Crystal  Symmetry  Theory  Remark  Result
Mn2CoZnC  P4/mmm  PET-OMat-S (machine-learned potential)  -  G_Hill 78.63 GPa; VRH-averaged elastic modulus E 199.3 GPa; elastic stiffness coefficient c11 280.9 GPa; elastic stiffness coefficient c12 34.91 GPa; elastic stiffness coefficient c13 79.47 GPa; elastic stiffness coefficient c33 354.5 GPa
Sc3Mn2Ag  P4/mmm  PET-OMat-S (machine-learned potential)  -  G_Hill 31.75 GPa; VRH-averaged elastic modulus E 81.26 GPa; elastic stiffness coefficient c11 101.5 GPa; elastic stiffness coefficient c12 38.55 GPa; elastic stiffness coefficient c13 50.53 GPa; elastic stiffness coefficient c33 73.88 GPa
Ir2HgGa  Fm-3m  DFT-PBEsol  doubtful  G_Hill 23.25 GPa; VRH-averaged elastic modulus E 67.44 GPa; Poisson's ratio (Hill) 0.450; aggregate compressional wave velocity VP 3.813 km/s; transverse sound velocity vt of the polycrystalline aggregate 1.147 km/s; θD^el 156.5 K
ScHfCu4Ga2  P4/mmm  MACE-MPA-0 (machine-learned potential)  -  G_Hill 26.81 GPa; VRH-averaged elastic modulus E 73.65 GPa; elastic stiffness coefficient c11 143.3 GPa; elastic stiffness coefficient c12 48.52 GPa; elastic stiffness coefficient c13 92.14 GPa; elastic stiffness coefficient c33 136.3 GPa
Fe4CoAs4  I4/m  MACE-MPA-0 (machine-learned potential)  -  G_Hill 41.85 GPa; VRH-averaged elastic modulus E 105.5 GPa; elastic stiffness coefficient c11 94.46 GPa; elastic stiffness coefficient c12 53.06 GPa; elastic stiffness coefficient c13 60.77 GPa; elastic stiffness coefficient c33 135.3 GPa
Na2HgSnSSe3  Cm  DFT-r2SCAN  -  G_Hill 6.48 GPa; VRH-averaged elastic modulus E 17.89 GPa; Poisson's ratio (Hill) 0.381; aggregate compressional wave velocity VP 2.644 km/s; transverse sound velocity vt of the polycrystalline aggregate 1.161 km/s
Pt3Ni3Cd2  Pmmm  SevenNet-0 (machine-learned potential)  -  G_Hill 43.93 GPa; VRH-averaged elastic modulus E 121.4 GPa; Poisson's ratio (Hill) 0.382; aggregate compressional wave velocity VP 4.076 km/s; transverse sound velocity vt of the polycrystalline aggregate 1.783 km/s; θD^el 244.1 K
LaAg6Si2  P4/mmm  DFT-r2SCAN  doubtful  G_Hill 32.36 GPa; VRH-averaged elastic modulus E 87.39 GPa; elastic stiffness coefficient c33 114.5 GPa; Poisson's ratio (Hill) 0.350; aggregate compressional wave velocity VP 4.115 km/s; transverse sound velocity vt of the polycrystalline aggregate 1.975 km/s
Au5PbGe  P4/mmm  MACE-MPA-0 (machine-learned potential)  -  G_Hill 4.06 GPa; VRH-averaged elastic modulus E 11.98 GPa; elastic stiffness coefficient c11 91.66 GPa; elastic stiffness coefficient c12 74.25 GPa; elastic stiffness coefficient c13 79.82 GPa; elastic stiffness coefficient c33 107.9 GPa
NaScS2  P6_3/mmc  SevenNet-l3i5 (machine-learned potential)  -  G_Hill 26.01 GPa; VRH-averaged elastic modulus E 66.92 GPa; elastic stiffness coefficient c11 106.4 GPa; elastic stiffness coefficient c12 33.29 GPa; elastic stiffness coefficient c13 25.48 GPa; elastic stiffness coefficient c33 91.21 GPa
Nb4Mn2Ir4NiPtAl4  I-42m  MACE-MPA-0 (machine-learned potential)  -  G_Hill 73.35 GPa; VRH-averaged elastic modulus E 198.1 GPa; elastic stiffness coefficient c11 326.9 GPa; elastic stiffness coefficient c12 140.8 GPa; elastic stiffness coefficient c13 197.1 GPa; elastic stiffness coefficient c33 264.4 GPa
Mn2NiZn3  P4/mmm  MACE-MPA-0 (machine-learned potential)  -  G_Hill 54.00 GPa; VRH-averaged elastic modulus E 139.8 GPa; elastic stiffness coefficient c11 177.0 GPa; elastic stiffness coefficient c12 54.80 GPa; elastic stiffness coefficient c13 106.6 GPa; elastic stiffness coefficient c33 133.5 GPa